Simulation summary

When an O atom (bonded to 1 Ga and 2 Zn; 3.08 Å from the defect) at interstitial H (charge -1; as a hydroxyl; nearest metals Ga at 2.5 Å, Zn at 2.6 Å, Ga at 2.7 Å, Zn at 2.7 Å and Zn at 2.7 Å) in Ga-Zn-O in the amorphous phase (Ga:Zn at. ratio 1:2) is calculated with r2SCAN (remark: not checked against measurements; a learned potential made the glass; metals trap two of the electrons, and in HSE06 such forms are almost never as stable as charge +1; without the cell's charged background, about 0.2 eV higher per unit of positive charge; with the core hole its sign may differ), the initial-state chemical shift of the O 1s binding energy from its mean in the defect-free film is -0.45 eV and the defect-induced initial-state shift in the O 1s binding energy of the same atom is 0.07 eV.
When an O atom (bonded to 1 Ga and 3 Zn; 2.92 Å from the defect) at an O vacancy with one H 3.4 Å away (charge -1; as H on metal; the missing O was bonded to 1 Ga and 2 Zn; the metals nearest to the vacant site are Zn at 1.6 Å, Zn at 1.7 Å, Zn at 2.1 Å, Zn at 2.2 Å and Zn at 3.3 Å) in amorphous In-Ga-Zn oxide (In:Ga:Zn = 1:1:4) is calculated with r2SCAN (remark: not checked against measurements; a learned potential made the glass; it may ionize in a larger cell; metals trap two of the electrons, and in HSE06 such forms are almost never as stable as charge +1; includes a lasting rearrangement of the glass; without the cell's charged background, about 0.2 eV higher per unit of positive charge; with the core hole its sign may differ), the initial-state chemical shift of the O 1s binding energy from its mean in the defect-free film is 0.31 eV and the defect-induced initial-state shift in the O 1s binding energy of the same atom is 0.04 eV.
We ran r2SCAN on an O atom (bonded to 4 In; 3.58 Å from the defect) at an O vacancy (charge 0; the missing O was bonded to 2 In and 1 Ga; nearest metals In at 1.7 Å, Ga at 1.9 Å, In at 2.4 Å, In at 3.4 Å and In at 3.4 Å) in In-Ga-O in the amorphous phase (In:Ga at. ratio 2:1) (remark: not checked against measurements; a learned potential made the glass; it may ionize in a larger cell; with the core hole its sign may differ) and found that its initial-state chemical shift of the O 1s binding energy from its mean in the defect-free film is 0.27 eV and its defect-induced initial-state shift in the O 1s binding energy of the same atom is -0.19 eV.
When an O atom (bonded to 4 In; 3.11 Å from the defect) at interstitial H (charge -1; as a hydroxyl; nearest metals In at 2.5 Å, In at 2.5 Å, In at 2.6 Å, In at 2.9 Å and In at 2.9 Å) in In-Zn-O in the amorphous phase (In:Zn at. ratio 5:1) is calculated with r2SCAN (remark: not checked against measurements; a learned potential made the glass; the structure isn't a minimum in HSE06; it may ionize in a larger cell; metals trap two of the electrons, and in HSE06 such forms are almost never as stable as charge +1; includes a lasting rearrangement of the glass; without the cell's charged background, about 0.2 eV higher per unit of positive charge; with the core hole its sign may differ), the initial-state chemical shift of the O 1s binding energy from its mean in the defect-free film is 0.45 eV and the defect-induced initial-state shift in the O 1s binding energy of the same atom is -0.03 eV.
We ran r2SCAN on an O atom (bonded to 1 In and 3 Zn; 3.01 Å from the defect) at an O vacancy holding two H (charge +2; as one H on metal and a hydroxyl; the missing O was bonded to 1 Ga and 3 Zn; nearest metals Ga at 1.6 Å, Zn at 2.1 Å, Zn at 2.1 Å, Zn at 2.6 Å and In at 3.4 Å) in amorphous In-Ga-Zn-O (In:Ga:Zn = 1:3:6) (remark: not checked against measurements; a learned potential made the glass; without the cell's charged background, about 0.2 eV higher per unit of positive charge; with the core hole its sign may differ) and found that its initial-state chemical shift of the O 1s binding energy from its mean in the defect-free film is -0.31 eV and its defect-induced initial-state shift in the O 1s binding energy of the same atom is -0.01 eV.
When an O atom (bonded to 1 In, 1 Ga and 2 Zn; 2.81 Å from the defect) at an O vacancy holding one H (charge +1; as H on metal; the missing O was bonded to 2 In and 1 Ga; nearest metals Ga at 1.9 Å, In at 2.3 Å, In at 2.3 Å, Zn at 3.0 Å and In at 3.7 Å) in amorphous In-Ga-Zn-O (In:Ga:Zn = 1:2:1) is calculated with r2SCAN (remark: not checked against measurements; a learned potential made the glass; without the cell's charged background, about 0.2 eV higher per unit of positive charge; with the core hole its sign may differ), the initial-state chemical shift of the O 1s binding energy from its mean in the defect-free film is 0.75 eV and the defect-induced initial-state shift in the O 1s binding energy of the same atom is 0.31 eV.
We ran r2SCAN on an O atom (bonded to 1 Ga and 3 Zn; 3.09 Å from the defect) at an O vacancy holding one H (charge +1; as H on metal; the missing O was bonded to 2 Ga and 1 Zn; nearest metals Ga at 1.8 Å, Ga at 1.9 Å, Zn at 2.6 Å, Zn at 2.9 Å and Ga at 3.3 Å) in amorphous Ga-Zn oxide (Ga:Zn = 1:1) (remark: not checked against measurements; a learned potential made the glass; without the cell's charged background, about 0.2 eV higher per unit of positive charge; with the core hole its sign may differ) and found that its initial-state chemical shift of the O 1s binding energy from its mean in the defect-free film is 0.38 eV and its defect-induced initial-state shift in the O 1s binding energy of the same atom is -0.04 eV.
We ran r2SCAN on an O atom (bonded to 1 In and 2 Ga; 2.93 Å from the defect) at an O vacancy holding two H (charge 0; as two H on metals; the missing O was bonded to 2 Ga; nearest metals Ga at 1.7 Å, Ga at 1.9 Å, Ga at 2.6 Å, In at 3.4 Å and In at 3.5 Å) in amorphous In-Ga oxide (In:Ga = 1:2) (remark: not checked against measurements; a learned potential made the glass; includes a lasting rearrangement of the glass; with the core hole its sign may differ) and found that its initial-state chemical shift of the O 1s binding energy from its mean in the defect-free film is -0.39 eV and its defect-induced initial-state shift in the O 1s binding energy of the same atom is 0.12 eV.
We ran r2SCAN on an O atom (bonded to 2 In and 1 Ga; 2.74 Å from the defect) at an O vacancy holding one H (charge -1; as H on metal; the missing O was bonded to 2 In and 2 Ga; nearest metals Ga at 1.7 Å, Ga at 1.9 Å, In at 2.9 Å, In at 3.4 Å and In at 3.4 Å) in amorphous In-Ga-Zn oxide (In:Ga:Zn = 3:2:1) (remark: not checked against measurements; a learned potential made the glass; it may ionize in a larger cell; metals trap two of the electrons, and in HSE06 such forms are almost never as stable as charge +1; includes a lasting rearrangement of the glass; without the cell's charged background, about 0.2 eV higher per unit of positive charge; with the core hole its sign may differ) and found that its initial-state chemical shift of the O 1s binding energy from its mean in the defect-free film is 0.32 eV and its defect-induced initial-state shift in the O 1s binding energy of the same atom is 0.28 eV.
We ran r2SCAN on an O atom (bonded to 2 In and 2 Ga; 3.53 Å from the defect) at an O vacancy (charge +2; the missing O was bonded to 1 In and 2 Ga; nearest metals Ga at 1.9 Å, In at 2.2 Å, Ga at 2.3 Å, Ga at 3.2 Å and Ga at 3.3 Å) in amorphous In-Ga oxide (In:Ga = 1:5) (remark: not checked against measurements; a learned potential made the glass; without the cell's charged background, about 0.2 eV higher per unit of positive charge; with the core hole its sign may differ) and found that its initial-state chemical shift of the O 1s binding energy from its mean in the defect-free film is 0.06 eV and its defect-induced initial-state shift in the O 1s binding energy of the same atom is -0.37 eV.
When an O atom (bonded to 1 In, 1 Ga and 1 Zn; 2.54 Å from the defect) at interstitial H (charge +1; as a hydroxyl; nearest metals Ga at 2.2 Å, Zn at 2.4 Å, Zn at 2.4 Å, Zn at 2.5 Å and In at 2.7 Å) in amorphous InGaZnO4 cooled from the melt at 3 K/ps is calculated with r2SCAN (remark: not checked against measurements; a learned potential made the glass; without the cell's charged background, about 0.2 eV higher per unit of positive charge; with the core hole its sign may differ), the initial-state chemical shift of the O 1s binding energy from its mean in the defect-free film is -0.24 eV and the defect-induced initial-state shift in the O 1s binding energy of the same atom is 0.05 eV.
We ran r2SCAN on an O atom (bonded to 4 Zn; 2.59 Å from the defect) at interstitial H (charge -1; as H on metal; nearest metals Zn at 1.7 Å, Zn at 1.8 Å, Zn at 2.2 Å, Zn at 2.7 Å and Zn at 2.7 Å) in In-Zn-O in the amorphous phase (In:Zn at. ratio 1:5) (remark: not checked against measurements; a learned potential made the glass; usually not the lowest form at this charge; without the cell's charged background, about 0.2 eV higher per unit of positive charge; with the core hole its sign may differ) and found that its initial-state chemical shift of the O 1s binding energy from its mean in the defect-free film is -0.23 eV and its defect-induced initial-state shift in the O 1s binding energy of the same atom is -0.39 eV.
When an O atom (bonded to 1 Ga and 2 Zn; to 1 In, 1 Ga and 2 Zn without the defect; 3.36 Å from the defect) at an O vacancy holding two H (charge +2; as one H on metal and a hydroxyl; the missing O was bonded to 2 In and 1 Zn; nearest metals In at 1.8 Å, Zn at 2.5 Å, Zn at 2.7 Å, In at 2.8 Å and Zn at 3.2 Å) in amorphous In-Ga-Zn-O (In:Ga:Zn = 2:1:2) is calculated with r2SCAN (remark: not checked against measurements; a learned potential made the glass; the structure isn't a minimum in HSE06; includes a lasting rearrangement of the glass; without the cell's charged background, about 0.2 eV higher per unit of positive charge; with the core hole its sign may differ), the initial-state chemical shift of the O 1s binding energy from its mean in the defect-free film is 0.06 eV and the defect-induced initial-state shift in the O 1s binding energy of the same atom is -0.32 eV.
When an O atom (bonded to 4 Zn; 2.87 Å from the defect) at an O vacancy holding one H (charge -1; as H on metal; the missing O was bonded to 2 Ga and 1 Zn; nearest metals Ga at 1.6 Å, Zn at 2.0 Å, Ga at 2.9 Å, Zn at 3.0 Å and Zn at 3.3 Å) in amorphous Ga-Zn oxide (Ga:Zn = 1:5) is calculated with r2SCAN (remark: not checked against measurements; a learned potential made the glass; metals trap two of the electrons, and in HSE06 such forms are almost never as stable as charge +1; without the cell's charged background, about 0.2 eV higher per unit of positive charge; with the core hole its sign may differ), the initial-state chemical shift of the O 1s binding energy from its mean in the defect-free film is 0.23 eV and the defect-induced initial-state shift in the O 1s binding energy of the same atom is 0.09 eV.
When an O atom (bonded to 3 Ga; 3.30 Å from the defect) at an O vacancy with one H 2.9 Å away (charge -1; as H on metal; the missing O was bonded to 3 Ga; the metals nearest to the vacant site are Ga at 1.3 Å, Ga at 1.6 Å, Ga at 2.6 Å, Ga at 3.5 Å and Ga at 3.5 Å) in a-Ga2O3 is calculated with r2SCAN (remark: not checked against measurements; a learned potential made the glass; metals trap two of the electrons; without the cell's charged background, about 0.2 eV higher per unit of positive charge; with the core hole its sign may differ), the initial-state chemical shift of the O 1s binding energy from its mean in the defect-free film is -0.54 eV and the defect-induced initial-state shift in the O 1s binding energy of the same atom is -0.68 eV.
We ran r2SCAN on an O atom (bonded to 1 In and 3 Zn; 3.13 Å from the defect) at interstitial H (charge -1; as H on metal; nearest metals Zn at 1.9 Å, In at 1.9 Å, Zn at 1.9 Å, Zn at 3.2 Å and Zn at 3.2 Å) in In-Zn-O in the amorphous phase (In:Zn at. ratio 1:2) (remark: not checked against measurements; a learned potential made the glass; usually not the lowest form at this charge; includes a lasting rearrangement of the glass; without the cell's charged background, about 0.2 eV higher per unit of positive charge; with the core hole its sign may differ) and found that its initial-state chemical shift of the O 1s binding energy from its mean in the defect-free film is -0.05 eV and its defect-induced initial-state shift in the O 1s binding energy of the same atom is 0.07 eV.
When an O atom (bonded to 2 In and 3 Zn; 3.08 Å from the defect) at an O vacancy with one H 4.4 Å away (charge -1; as H on metal; the missing O was bonded to 2 In and 2 Zn; the metals nearest to the vacant site are In at 1.8 Å, In at 2.0 Å, Zn at 2.2 Å, Zn at 3.2 Å and In at 3.5 Å) in In-Zn-O in the amorphous phase (In:Zn at. ratio 2:1) is calculated with r2SCAN (remark: not checked against measurements; a learned potential made the glass; the structure isn't a minimum in HSE06; it may ionize in a larger cell; metals trap two of the electrons, and in HSE06 such forms are almost never as stable as charge +1; without the cell's charged background, about 0.2 eV higher per unit of positive charge; with the core hole its sign may differ), the initial-state chemical shift of the O 1s binding energy from its mean in the defect-free film is -0.07 eV and the defect-induced initial-state shift in the O 1s binding energy of the same atom is 0.04 eV.
We ran r2SCAN on an O atom (bonded to 1 In and 3 Ga; 3.38 Å from the defect) at an O vacancy (charge 0; the missing O was bonded to 3 In and 1 Ga; nearest metals In at 1.8 Å, In at 2.0 Å, Ga at 2.1 Å, In at 2.7 Å and Ga at 3.7 Å) in In-Ga-O in the amorphous phase (In:Ga at. ratio 3:1) (remark: not checked against measurements; a learned potential made the glass; it may ionize in a larger cell; with the core hole its sign may differ) and found that its initial-state chemical shift of the O 1s binding energy from its mean in the defect-free film is 0.01 eV and its defect-induced initial-state shift in the O 1s binding energy of the same atom is 0.05 eV.
When an O atom (bonded to 2 In and 1 Zn; 3.79 Å from the defect) at interstitial H (charge +1; as a hydroxyl; nearest metals In at 2.6 Å, Ga at 2.7 Å, In at 2.7 Å, In at 3.3 Å and In at 3.4 Å) in amorphous In-Ga-Zn-O (In:Ga:Zn = 10:1:1) is calculated with r2SCAN (remark: not checked against measurements; a learned potential made the glass; includes a lasting rearrangement of the glass; without the cell's charged background, about 0.2 eV higher per unit of positive charge; with the core hole its sign may differ), the initial-state chemical shift of the O 1s binding energy from its mean in the defect-free film is -0.65 eV and the defect-induced initial-state shift in the O 1s binding energy of the same atom is 0.01 eV.
When an O atom (bonded to 1 Ga and 3 Zn; 2.74 Å from the defect) at an O vacancy holding two H (charge 0; as two H on metals; the missing O was bonded to 2 Ga and 2 Zn; nearest metals Ga at 2.2 Å, Ga at 2.4 Å, Zn at 2.5 Å, Zn at 2.6 Å and Ga at 3.6 Å) in Ga-Zn-O in the amorphous phase (Ga:Zn at. ratio 2:1) is calculated with r2SCAN (remark: not checked against measurements; a learned potential made the glass; with the core hole its sign may differ), the initial-state chemical shift of the O 1s binding energy from its mean in the defect-free film is 0.11 eV and the defect-induced initial-state shift in the O 1s binding energy of the same atom is -0.02 eV.
When an O atom (bonded to 2 In and 1 Zn; to 3 In and 1 Zn without the defect; 3.06 Å from the defect) at interstitial H (charge -1; as a hydroxyl; nearest metals In at 2.5 Å, In at 2.6 Å, In at 2.6 Å, Ga at 2.7 Å and Zn at 3.0 Å) in amorphous In-Ga-Zn-O (In:Ga:Zn = 5:1:3) is calculated with r2SCAN (remark: not checked against measurements; a learned potential made the glass; it may ionize in a larger cell; metals trap two of the electrons, and in HSE06 such forms are almost never as stable as charge +1; without the cell's charged background, about 0.2 eV higher per unit of positive charge; with the core hole its sign may differ), the initial-state chemical shift of the O 1s binding energy from its mean in the defect-free film is -0.07 eV and the defect-induced initial-state shift in the O 1s binding energy of the same atom is -0.25 eV.
When an O atom (bonded to 1 In and 3 Zn; 3.32 Å from the defect) at an O vacancy (charge +2; the missing O was bonded to 2 In and 2 Zn; nearest metals Zn at 1.8 Å, In at 2.3 Å, In at 2.3 Å, Zn at 2.8 Å and Ga at 3.3 Å) in amorphous In-Ga-Zn oxide (In:Ga:Zn = 1:1:2) is calculated with r2SCAN (remark: not checked against measurements; a learned potential made the glass; without the cell's charged background, about 0.2 eV higher per unit of positive charge; with the core hole its sign may differ), the initial-state chemical shift of the O 1s binding energy from its mean in the defect-free film is 0.52 eV and the defect-induced initial-state shift in the O 1s binding energy of the same atom is 0.10 eV.
We ran r2SCAN on an O atom (of a hydroxyl; neighbours Ga at 1.89 Å (which has 5 O), In at 2.27 Å (5 O); H at 0.973 Å; 0.97 Å from the defect) at interstitial H (charge -1; as a hydroxyl; nearest metals Ga at 2.4 Å, Ga at 2.5 Å, In at 2.6 Å, In at 2.7 Å and Zn at 3.2 Å) in amorphous In-Ga-Zn-O (In:Ga:Zn = 3:1:2) (remark: not checked against measurements; a learned potential made the glass; it may ionize in a larger cell; metals trap two of the electrons, and in HSE06 such forms are almost never as stable as charge +1; without the cell's charged background, about 0.2 eV higher per unit of positive charge; with the core hole its sign may differ) and found that its initial-state chemical shift of the O 1s binding energy from its mean in the defect-free film is 0.64 eV and its defect-induced initial-state shift in the O 1s binding energy of the same atom is 0.48 eV.
We ran r2SCAN on an O atom (bonded to 1 In and 2 Ga; 3.28 Å from the defect) at interstitial H (charge +1; as a hydroxyl; nearest metals Zn at 2.5 Å, Ga at 2.6 Å, In at 2.6 Å, In at 2.7 Å and In at 2.7 Å) in amorphous In-Ga-Zn-O (In:Ga:Zn = 2:3:1) (remark: not checked against measurements; a learned potential made the glass; without the cell's charged background, about 0.2 eV higher per unit of positive charge; with the core hole its sign may differ) and found that its initial-state chemical shift of the O 1s binding energy from its mean in the defect-free film is 0.27 eV and its defect-induced initial-state shift in the O 1s binding energy of the same atom is 0.02 eV.